Task: estimate the PBEsol+DMFT at 600 K with a fixed double counting, paramagnetic result for Y$_{5}$FeNi (space group Cc) (double counting: fixed, bands: pbesol, kelvin: 600).
Answer: paramagnet's gap by DMFT 0.0 eV, mass enhancement by DMFT 1.10, electronic heat capacity coefficient γ by DMFT, per formula unit 24.3 mJ/(mol K²), paramagnet's largest lasting local moment along one axis by DMFT 0.50 μB and largest instantaneous local moment along one axis by DMFT 1.89 μB

Q: What does r²SCAN+DMFT at 600 K with a fixed double counting, paramagnetic give for Fe$_{3}$Ni$_{2}$Si$_{3}$ (space group P6$_{3}$/mcm) (double counting: fixed, bands: r2scan, kelvin: 600)?
A: The paramagnet's gap by DMFT is 0.0 eV, the paramagnet's largest lasting local moment along one axis by DMFT is 0.67 μB and the largest instantaneous local moment along one axis by DMFT is 1.84 μB.

Task: estimate the PBEsol+DMFT at 600 K with a fixed double counting, paramagnetic result for TiFeCoGe (space group F$\bar{4}$3m) (double counting: fixed, bands: pbesol, kelvin: 600).
Answer: paramagnet's gap by DMFT 0.0 eV, mass enhancement by DMFT 1.96, electronic heat capacity coefficient γ by DMFT, per formula unit 29.0 mJ/(mol K²), paramagnet's largest lasting local moment along one axis by DMFT 0.65 μB and largest instantaneous local moment along one axis by DMFT 1.76 μB

Task: estimate the PBEsol+DMFT at 600 K with no U on the anions and a fixed double counting, paramagnetic result for CaCoN (space group P4$_{2}$/mmc) (double counting: fixed, bands: pbesol, kelvin: 600).
Answer: paramagnet's gap by DMFT 0.0 eV, mass enhancement by DMFT 2.71, electronic heat capacity coefficient γ by DMFT, per formula unit 21.0 mJ/(mol K²), paramagnet's largest lasting local moment along one axis by DMFT 0.86 μB and largest instantaneous local moment along one axis by DMFT 1.56 μB

Q: What does PBEsol+DMFT at 600 K with a fixed double counting, paramagnetic give for NbNiC (space group Pmma) (double counting: fixed, bands: pbesol, kelvin: 600)?
A: The paramagnet's gap by DMFT is 0.0 eV, the mass enhancement by DMFT is 1.81, the electronic heat capacity coefficient γ by DMFT, per formula unit is 8.0 mJ/(mol K²), the paramagnet's largest lasting local moment along one axis by DMFT is 0.35 μB and the largest instantaneous local moment along one axis by DMFT is 1.67 μB.

Q: What does PBEsol+DMFT at 600 K with a fixed double counting, paramagnetic give for V3Zn2N (space group P4132) (double counting: fixed, bands: pbesol, kelvin: 600)?
A: The paramagnet's gap by DMFT is 0.0 eV, the mass enhancement by DMFT is 1.30, the electronic heat capacity coefficient γ by DMFT, per formula unit is 5.7 mJ/(mol K²), the paramagnet's largest lasting local moment along one axis by DMFT is 0.11 μB and the largest instantaneous local moment along one axis by DMFT is 1.85 μB.

Q: What does PBEsol+DMFT at 600 K with a fixed double counting, paramagnetic give for Zr8CrCo15 (space group R-3m) (double counting: fixed, bands: pbesol, kelvin: 600)?
A: The paramagnet's gap by DMFT is 0.0 eV, the mass enhancement by DMFT is 1.47, the electronic heat capacity coefficient γ by DMFT, per formula unit is 104.7 mJ/(mol K²), the lasting local moment by DMFT is 0.96 μB and the instantaneous local moment by DMFT is 2.31 μB.

Q: What does r²SCAN+DMFT at 600 K with a fixed double counting, paramagnetic give for Hf3VPd4Sn4 (space group P-43m) (double counting: fixed, bands: r2scan, kelvin: 600)?
A: The paramagnet's gap by DMFT is 0.0 eV, the paramagnet's largest lasting local moment along one axis by DMFT is 1.65 μB and the largest instantaneous local moment along one axis by DMFT is 2.45 μB.

Q: What does r²SCAN+DMFT at 600 K with a fixed double counting, paramagnetic give for Mn$_{2}$Al$_{5}$ (space group P6$_{3}$/mmc) (double counting: fixed, bands: r2scan, kelvin: 600)?
A: The paramagnet's gap by DMFT is 0.0 eV, the paramagnet's largest lasting local moment along one axis by DMFT is 1.38 μB and the largest instantaneous local moment along one axis by DMFT is 2.25 μB.

Q: What does r²SCAN+DMFT at 600 K with a fixed double counting, paramagnetic give for Sc$_{2}$FeRu (space group Fm$\bar{3}$m) (double counting: fixed, bands: r2scan, kelvin: 600)?
A: The paramagnet's gap by DMFT is 0.0 eV, the paramagnet's largest lasting local moment along one axis by DMFT is 0.88 μB and the largest instantaneous local moment along one axis by DMFT is 1.81 μB.

Task: estimate the r²SCAN+DMFT at 600 K with a fixed double counting, paramagnetic result for V$_{8}$Mn$_{5}$Al$_{3}$ (space group R3m) (double counting: fixed, bands: r2scan, kelvin: 600).
Answer: paramagnet's gap by DMFT 0.0 eV, paramagnet's largest lasting local moment along one axis by DMFT 0.89 μB and largest instantaneous local moment along one axis by DMFT 2.15 μB

Q: What does PBEsol+DMFT at 600 K with a fixed double counting, paramagnetic give for NiTi$_{6}$N$_{7}$ (space group I4/mmm)?
A: The paramagnet's gap by DMFT is 0.0 eV, the mass enhancement by DMFT is 1.86, the electronic heat capacity coefficient γ by DMFT, per formula unit is 30.9 mJ/(mol K²), the largest instantaneous local moment along one axis by DMFT is 1.45 μB and the paramagnet's largest lasting local moment along one axis by DMFT is 0.92 μB.

Task: estimate the r²SCAN+DMFT at 600 K with a fixed double counting, paramagnetic result for Ni$_{3}$Mo$_{8}$N$_{12}$ (space group C2/m).
Answer: paramagnet's gap by DMFT 0.0 eV, mass enhancement by DMFT 1.30, electronic heat capacity coefficient γ by DMFT, per formula unit 26.0 mJ/(mol K²), largest instantaneous local moment along one axis by DMFT 1.71 μB and paramagnet's largest lasting local moment along one axis by DMFT 0.22 μB

Task: estimate the r²SCAN+DMFT at 600 K with a fixed double counting, paramagnetic result for Mn$_{7}$OsIr$_{2}$Ga$_{2}$ (space group I$\bar{4}$m2) (double counting: fixed, kelvin: 600).
Answer: paramagnet's gap by DMFT 0.0 eV, paramagnet's largest lasting local moment along one axis by DMFT 3.16 μB and largest instantaneous local moment along one axis by DMFT 3.44 μB

Task: estimate the PBEsol+DMFT at 600 K with a fixed double counting, paramagnetic result for La2CoN2 (space group I4/mmm) (double counting: fixed, bands: pbesol, kelvin: 600).
Answer: paramagnet's gap by DMFT 0.0 eV, mass enhancement by DMFT 3.34, electronic heat capacity coefficient γ by DMFT, per formula unit 39.0 mJ/(mol K²), paramagnet's largest lasting local moment along one axis by DMFT 1.16 μB and largest instantaneous local moment along one axis by DMFT 1.71 μB

Q: What does r²SCAN+DMFT at 600 K with a fixed double counting, paramagnetic give for MgCoAl (space group Imma) (double counting: fixed, bands: r2scan, kelvin: 600)?
A: The paramagnet's gap by DMFT is 0.0 eV, the paramagnet's largest lasting local moment along one axis by DMFT is 0.40 μB and the largest instantaneous local moment along one axis by DMFT is 1.34 μB.

Q: What does r²SCAN+DMFT at 600 K with a fixed double counting, paramagnetic give for Ti$_{2}$S (space group Pnnm)?
A: The paramagnet's gap by DMFT is 0.0 eV, the mass enhancement by DMFT is 1.20, the electronic heat capacity coefficient γ by DMFT, per formula unit is 4.9 mJ/(mol K²), the largest instantaneous local moment along one axis by DMFT is 1.63 μB and the paramagnet's largest lasting local moment along one axis by DMFT is 0.10 μB.
Experiment gives Ti2S (Pnnm) a band gap of 0 eV (metallic, no gap).

Q: What does PBEsol+DMFT at 600 K with a fixed double counting, paramagnetic give for Er$_{2}$Fe$_{14}$Co$_{3}$ (space group R$\bar{3}$m) (double counting: fixed, kelvin: 600) (remark: 4f levels left out; 4f moments left out)?
A: The paramagnet's gap by DMFT is 0.0 eV, the mass enhancement by DMFT is 3.31, the electronic heat capacity coefficient γ by DMFT, per formula unit is 429.9 mJ/(mol K²), the paramagnet's largest lasting local moment along one axis by DMFT is 1.98 μB and the largest instantaneous local moment along one axis by DMFT is 2.48 μB.

Task: estimate the PBEsol+DMFT at 600 K with a fixed double counting, paramagnetic result for MnPdSb$_{6}$ (space group Pn$\bar{3}$) (double counting: fixed, kelvin: 600).
Answer: paramagnet's gap by DMFT 0.0 eV, paramagnet's largest lasting local moment along one axis by DMFT 2.20 μB and largest instantaneous local moment along one axis by DMFT 2.76 μB

Q: What does r²SCAN+DMFT at 600 K with a fixed double counting, paramagnetic give for Ti$_{2}$Nb$_{7}$WSe$_{14}$S$_{2}$ (space group P$\bar{6}$m2) (double counting: fixed, bands: r2scan, kelvin: 600)?
A: The paramagnet's gap by DMFT is 0.0 eV and the paramagnet's largest lasting local moment along one axis by DMFT is 0.82 μB.

Q: What does r²SCAN+DMFT at 600 K with a fixed double counting, paramagnetic give for La$_{4}$Co$_{3}$Ru (space group R$\bar{3}$m) (double counting: fixed, bands: r2scan, kelvin: 600)?
A: The paramagnet's gap by DMFT is 0.0 eV, the mass enhancement by DMFT is 1.40, the electronic heat capacity coefficient γ by DMFT, per formula unit is 45.6 mJ/(mol K²), the paramagnet's largest lasting local moment along one axis by DMFT is 0.40 μB and the largest instantaneous local moment along one axis by DMFT is 1.50 μB.

Q: What does r²SCAN+DMFT at 600 K with a fixed double counting, paramagnetic give for YMnCoSi$_{2}$ (space group P4/nmm) (double counting: fixed, bands: r2scan, kelvin: 600)?
A: The paramagnet's gap by DMFT is 0.0 eV.

Task: estimate the PBEsol+DMFT at 600 K with a fixed double counting, paramagnetic result for YZrMnB6 (space group Pbam) (double counting: fixed, kelvin: 600).
Answer: paramagnet's gap by DMFT 0.0 eV, mass enhancement by DMFT 1.20, electronic heat capacity coefficient γ by DMFT, per formula unit 4.0 mJ/(mol K²), paramagnet's largest lasting local moment along one axis by DMFT 0.30 μB and largest instantaneous local moment along one axis by DMFT 1.89 μB

Q: What does PBEsol+DMFT at 600 K with a fixed double counting, paramagnetic give for FeRu2 (space group Cmcm) (double counting: fixed, bands: pbesol, kelvin: 600)?
A: The paramagnet's gap by DMFT is 0.0 eV, the mass enhancement by DMFT is 1.69, the electronic heat capacity coefficient γ by DMFT, per formula unit is 14.4 mJ/(mol K²), the paramagnet's largest lasting local moment along one axis by DMFT is 0.86 μB and the largest instantaneous local moment along one axis by DMFT is 2.08 μB.